Calculated properties

- PtCu₂Al₃ in P4/mmm: SevenNet-0 (machine-learned potential) C44 36.08 GPa, Hill-averaged Poisson ratio 0.424
- Ti₄N₃ in I4/mmm: SevenNet-0 (machine-learned potential) C44 109.5 GPa, Hill-averaged Poisson ratio 0.272, v_L (polycrystal) 9.299 km s⁻¹, aggregate shear-wave velocity V_S 5.208 km s⁻¹, θ_D^el 778.7 K
- RuCu₃Ga₅ in I4̄m2: PET-OMat-S (machine-learned potential) C44 35.60 GPa, Hill-averaged Poisson ratio 0.393, v_L (polycrystal) 4.071 km s⁻¹, aggregate shear-wave velocity V_S 1.711 km s⁻¹, θ_D^el 228.2 K
- MnRuNi2Al4 in P4/mmm: MACE-MPA-0 (machine-learned potential) C44 112.9 GPa, Hill-averaged Poisson ratio 0.291, v_L (polycrystal) 6.508 km s⁻¹, aggregate shear-wave velocity V_S 3.534 km s⁻¹, θ_D^el 503.1 K
- Rb₂LiCrH₆ in P3̄m1: PBEsol C44 4.36 GPa, largest single-site spin moment (m_max) 2.852 μ_B, E_MCA (positive: easy axis, negative: easy plane) -0.007 meV/atom, magnetocrystalline anisotropy constant K (K > 0 for an easy axis) -0.079 MJ/m³, element-resolved orbital moment for the most magnetic element -0.017 μ_B, Hill-averaged Poisson ratio 0.256
- VGeO₄ in I4̄: r2SCAN C44 8.59 GPa, largest single-site spin moment (m_max) 0.798 μ_B, Hill-averaged Poisson ratio 0.237, v_L (polycrystal) 3.425 km s⁻¹, aggregate shear-wave velocity V_S 2.010 km s⁻¹, θ_D^el 254.1 K
- Ta₂Ag₉Ni in P4/mmm: SevenNet-0 (machine-learned potential) (remark: doubtful: it relaxed to a cell whose proportions differ from the given one's by over 8%) C44 32.48 GPa, Hill-averaged Poisson ratio 0.416, v_L (polycrystal) 3.480 km s⁻¹, aggregate shear-wave velocity V_S 1.319 km s⁻¹, θ_D^el 171.4 K
- TlCuSe in P6₃/mmc: PET-MAD-S 1.6 (machine-learned potential) C44 14.82 GPa, Hill-averaged Poisson ratio 0.320, v_L (polycrystal) 2.987 km s⁻¹, aggregate shear-wave velocity V_S 1.538 km s⁻¹, θ_D^el 178.2 K